Computed values

When Pb2Ba (P6/mmm, No. 191) is calculated with hybrid DFT (HSE06), the theoretical electronic band gap is 0.00 eV.